Compound & Space group & Method & Result \\
\hline
Na3Li5Cl8 & R-3m & DFT-r2SCAN & energy separation between the two highest valence bands 0.00 eV \\
Fe3RhPd2 & Cmmm & DFT-r2SCAN & density of electronic states at εF 0.77 per eV per atom \\